Computed values

compound, case, theory, remark, shortest C_ads–W_surf bond distance [Å], shortest O_ads–W_surf bond distance [Å], "largest C-O bond length change, adsorbed minus free molecule [Å]", "largest Mo-C bond length change, adsorbed minus free molecule [Å]"
Mo(CO)6 adsorbed on bare W(110), "coverage 0.88 per nm², intact", r²SCAN+rVV10, "at best metastable, as a reacted form is lower in r2SCAN+rVV10", 2.13, 2.11, 0.237, 0.090